First-principles data

We ran optB88-vdW on PbZnCu2S4 (space group I-42m) and found that its lowest ω_opt(Γ) (< 0 if imaginary) is 62.92 cm^-1.